DFT results

At the HSE06 on r2SCAN geometries level, an Zn atom dissolved interstitially in amorphous Ta₃N₅ (charge state q = +2, arithmetic mean over cells) (remark: not checked against measurements; a learned potential made the glass; a lower path may be missing) shows a barrier to diffuse 10 Å from its lowest-energy site of 2.94 eV.
According to DD-PBE0 on r2SCAN geometries, an extra Ru atom in amorphous MgAl2O4 (charge 0, mean over cells) (remark: not checked against measurements; a learned potential made the glass; an electronic state is unsure) has a barrier to diffuse 10 Å from its lowest-energy site of 3.04 eV.
At the r²SCAN level, one Sr atom incorporated in the a-SiC:H network with 42% H (charge state q = 0, arithmetic mean over cells) (remark: not checked against measurements; the glass is a bond-switching model; a lower path may be missing; charge or spin leaves the guest in some cells) shows a barrier to diffuse 10 Å from its lowest-energy site of 2.78 eV.
At the r²SCAN level, one excess Fe atom in hydrogenated a-SiCN at 39 at.% H (charge state q = 0, arithmetic mean over cells) (remark: not checked against measurements; the glass is a bond-switching model; charge or spin leaves the guest in some cells; an electronic state is unsure) shows a barrier to diffuse 10 Å from its lowest-energy site of 2.47 eV.
At the r²SCAN level, an interstitial Ag in phosphosilicate glass, one P to every eight Si (charge state q = +1, arithmetic mean over cells) (remark: not checked against measurements; the glass is a bond-switching model) shows a barrier to diffuse 10 Å from its lowest-energy site of 1.11 eV.
According to HSE06 on r2SCAN geometries, an Ru atom dissolved interstitially in amorphous SrTiO₃ (charge state q = +2, arithmetic mean over cells) (remark: not checked against measurements; a learned potential made the glass; a lower path may be missing) has a barrier to diffuse 10 Å from its lowest-energy site of 2.96 eV.
At the PBEsol on r2SCAN geometries level, an Na atom dissolved interstitially in amorphous GeSe (charge state q = +1, arithmetic mean over cells) (remark: not checked against measurements; a learned potential made the glass) shows a barrier to diffuse 10 Å from its lowest-energy site of 0.66 eV.
At the PBEsol on r2SCAN geometries level, an interstitial W atom in a-SiOₓ (x = 1.5) (charge state q = +1, arithmetic mean over cells) (remark: not checked against measurements; the glass is a bond-switching model) shows a barrier to diffuse 10 Å from its lowest-energy site of 2.95 eV.
According to HSE06 on r2SCAN geometries, an extra Mg atom in amorphous ZrO2 (charge +2, mean over cells) (remark: not checked against measurements; a learned potential made the glass) has a barrier to diffuse 10 Å from its lowest-energy site of 3.09 eV.
According to DD-PBE0 on r2SCAN geometries, an Co atom dissolved interstitially in amorphous ZrSiO₄ (charge state q = 0, arithmetic mean over cells) (remark: not checked against measurements; a learned potential made the glass; charge or spin leaves the guest in some cells) has a barrier to diffuse 10 Å from its lowest-energy site of 1.53 eV.
According to HSE06 on r2SCAN geometries, an extra Ba atom in porous OSG (SiCOH) with CH3:Si = 2:3 (charge state q = +2, arithmetic mean over cells) (remark: not checked against measurements; the glass is a bond-switching model) has a barrier to diffuse 10 Å from its lowest-energy site of 1.34 eV.
At the DD-PBE0 on r2SCAN geometries level, a single interstitial Ge atom in a-SiBCN:H with 8% H (charge state q = 0, arithmetic mean over cells) (remark: not checked against measurements; the glass is a bond-switching model; the guest binds to a flaw of the glass in some cells; a lower path may be missing) shows a barrier to diffuse 10 Å from its lowest-energy site of 2.74 eV.